Simulation summary

We ran LDA on monoclinic MgGa2S4 in C2/c (remark: of the electrons alone, at long wavelengths) and found that its real part of the refractive index is 2.46 and its optical birefringence is 0.0610.